Simulation summary

Crystal  Symmetry  Method  Static index of refraction (electronic only)  Optical permittivity ε_opt  Refractive index at 589 nm  Δn(λ → ∞)  Birefringence at a wavelength of 589 nm  Abbe coefficient
BrCdHS  P6₃mc  r²SCAN+rVV10 shifted to the HSE06 gap  2.03  4.13  2.10  0.057  0.073  23